{"formula": "Al2PtRh", "sg": "P4/mmm, no. 123", "xc": "LAK", "remark": "doubtful: it includes the strain energy of another functional's geometry", "formation energy per atom [eV per atom]": -1.0}
{"formula": "Mo3Te", "sg": "Fm-3m, no. 225", "xc": "DFT-LDA", "remark": "doubtful", "formation energy per atom [eV per atom]": 0.4}
{"formula": "In4P3N", "sg": "P-43m, no. 215", "xc": "SevenNet-l3i5 (machine-learned potential)", "formation energy per atom [eV per atom]": -0.1}
{"formula": "Ga2TlLa3Pd3", "sg": "P-6, no. 174", "xc": "DFT (PBE)", "formation energy per atom [eV per atom]": -0.6}